r2SCAN+rVV10 run on BaSnSb₂ (space group P2₁/m) finished: magnetic moment = 0.00 Bohr magnetons per atom
r2SCAN run on CeMn₂Si₂ (space group I4/mmm) (remark: the magnetic order is undecided) finished: magnetic moment = 0.21 Bohr magnetons per atom
HSE06 run on CuNi₇S₁₆ (space group P1̄) (remark: the magnetic order is undecided) finished: magnetic moment = 0.04 Bohr magnetons per atom
r2SCAN+rVV10 run on Nd4O4Se3 (space group Amm2) (remark: 4f moments left out) finished: magnetic moment = 0.00 Bohr magnetons per atom
r2SCAN run on GaCr₄S₈ (space group F4̄3m) finished: magnetic moment = 0.85 Bohr magnetons per atom
r2SCAN run on In₈Rh(PF₆)₇F₆ (space group P1) (remark: the magnetic order is undecided) finished: magnetic moment = 0.00 Bohr magnetons per atom
r2SCAN run on La₄IrAg (space group F4̄3m) finished: magnetic moment = 0.00 Bohr magnetons per atom
HSE06 run on zinc-blende ZnPo finished: magnetic moment = 0.00 Bohr magnetons per atom